We ran HSE06 hybrid DFT on CeSb5 [C2/m] and found that its density of states N(E) averaged over approximately E_F ± 0.4 eV is 0.614 states/eV per atom.